isolated neutral H–Cr atom pair, spin-polarized (unrestricted), lowest state found by scalar-relativistic Hartree-Fock (remark: unlike r2SCAN's) → net number of unpaired spins (0.4 Å apart) 3, net number of unpaired spins (0.45 Å apart) 3, net number of unpaired spins (0.5 Å apart) 3, net number of unpaired spins (0.6 Å apart) 3, net number of unpaired spins (0.7 Å apart) 3
an isolated pair of neutral C and Mo atoms, lowest electronic state found, spin-unrestricted by scalar-relativistic MP2 (remark: unlike r2SCAN's) → net number of unpaired spins (0.7 Å apart) 0.00, net number of unpaired spins (0.9 Å apart) 4
an isolated pair of neutral Na and Bi atoms, lowest electronic state found, spin-unrestricted by scalar-relativistic ωB97M-V (remark: unlike r2SCAN's) → net number of unpaired spins (1.6 Å apart) 0.00
isolated neutral S–Hg atom pair, spin-polarized (unrestricted), lowest state found by scalar-relativistic r²SCAN (remark: spin-contaminated, so the true ground state's may differ) → net number of unpaired spins (0.6 Å apart) 0.00, net number of unpaired spins (0.7 Å apart) 0.00
isolated neutral Rh–Ir atom pair, spin-polarized (unrestricted), lowest state found by scalar-relativistic r²SCAN → net number of unpaired spins (0.4 Å apart) 4, net number of unpaired spins (0.5 Å apart) 2, net number of unpaired spins (0.6 Å apart) 4, net number of unpaired spins (0.8 Å apart) 2, net number of unpaired spins (0.9 Å apart) 2, net number of unpaired spins (1 Å apart) 2
isolated neutral Zr–In atom pair, spin-polarized (unrestricted), lowest state found by scalar-relativistic r²SCAN → net number of unpaired spins (0.3 Å apart) 5, net number of unpaired spins (0.35 Å apart) 5, net number of unpaired spins (0.4 Å apart) 1, net number of unpaired spins (0.45 Å apart) 3, net number of unpaired spins (0.5 Å apart) 5, net number of unpaired spins (0.6 Å apart) 3
isolated neutral Mn–Hf atom pair, spin-polarized (unrestricted), lowest state found by scalar-relativistic r²SCAN → net number of unpaired spins (1.3 Å apart) 1, net number of unpaired spins (1.4 Å apart) 1, net number of unpaired spins (1.5 Å apart) 1
isolated neutral F–K atom pair, spin-polarized (unrestricted), lowest state found by scalar-relativistic ωB97M-V (remark: unlike r2SCAN's) → net number of unpaired spins (0.4 Å apart) 2
isolated neutral Cr–Ru atom pair, spin-polarized (unrestricted), lowest state found by scalar-relativistic r²SCAN → net number of unpaired spins (0.25 Å apart) 0.00, net number of unpaired spins (0.3 Å apart) 0.00, net number of unpaired spins (0.35 Å apart) 0.00, net number of unpaired spins (0.4 Å apart) 0.00, net number of unpaired spins (0.45 Å apart) 0.00, net number of unpaired spins (0.5 Å apart) 2
an isolated pair of neutral Br and Ta atoms, lowest electronic state found, spin-unrestricted by scalar-relativistic r²SCAN → net number of unpaired spins (0.8 Å apart) 0.00, net number of unpaired spins (0.9 Å apart) 0.00, net number of unpaired spins (1 Å apart) 0.00, net number of unpaired spins (1.1 Å apart) 0.00, net number of unpaired spins (1.2 Å apart) 2, net number of unpaired spins (2 Å apart) 4
isolated neutral Zr–Mo atom pair, spin-polarized (unrestricted), lowest state found by scalar-relativistic r²SCAN → net number of unpaired spins (1.6 Å apart) 0.00, net number of unpaired spins (1.8 Å apart) 2
isolated neutral Sc–Cr atom pair, spin-polarized (unrestricted), lowest state found by scalar-relativistic r²SCAN (remark: spin-contaminated, so the true ground state's may differ) → net number of unpaired spins (1.8 Å apart) 3, net number of unpaired spins (2 Å apart) 3